DFT results

| crystal | space group | case | functional | result |
|---|---|---|---|---|
| trigonal intermetallic Mg3AgZn8 | P3m1, #156 | neutral vacancy on the Mg sublattice (next to 4 Mg and 12 Zn), 36-atom host supercell | DFT-r2SCAN | density of states within about 0.4 eV of the Fermi energy 0.240 states/eV per atom |
| orthorhombic intermetallic VRuCoPt | Pmmm, #47 | neutral antisite Pt on the vanadium sublattice, 32-atom host supercell | BEEF-vdW | density of states within about 0.4 eV of the Fermi energy 0.997 states/eV per atom |
| tetragonal LaPdNiSb2 (lanthanum palladium nickel antimonide) | P4/nmm, #129 | - | HISS | density of states within about 0.4 eV of the Fermi energy 0.314 states/eV per atom |
| orthorhombic ScPdSi (scandium palladium silicide) | Pnma, #62 | Ge atom occupying a Si lattice site, 1 out of 8 | DFT-HSE06 | density of states within about 0.4 eV of the Fermi energy 0.342 states/eV per atom |
| Au3In4 | I-43d | neutral In-on-Au antisite, 28-atom cell | vdW-DF-C09 | density of states within about 0.4 eV of the Fermi energy 0.342 states/eV per atom |
| tetragonal intermetallic Fe4PtNi3 | P4/mmm, #123 | - | DFT-r2SCAN | density of states within about 0.4 eV of the Fermi energy 0.636 states/eV per atom; spin polarisation in the vicinity of the Fermi level -56.38 %; maximum spin magnetic moment on a single atom 3.040 μB |
| monoclinic ordered Ge2.5Si1.5C3 | Cm, #8 | Al atom occupying a Ge lattice site (site 5 of 5), 1 out of 20 | DFT-HSE06 | density of states within about 0.4 eV of the Fermi energy 0.024 states/eV per atom |
| tetragonal ZrS (zirconium sulfide) | P4/nmm, #129 | La atom occupying a Zr lattice site, 1 out of 16 | r2SCAN+SOC | density of states within about 0.4 eV of the Fermi energy 0.557 states/eV per atom |